DFT results

When ordered Mg0.5Zn0.5O (C2/m, monoclinic) (-1% uniaxial strain parallel to [001]) is calculated with DFT (PBEsol), the longest distance from Zn to its first shell of neighbours is 2.140 Å and the mean transverse strain is 0.270 %.
We ran DFT (PBE) on ordered Mg0.5Cd0.25Zn0.25O (Pm, monoclinic) (biaxially strained by +1.6% in the (001) plane) and found that its longest distance from Zn to its first shell of neighbours is 2.050 Å and its strain normal to the (001) plane is -1.609 %.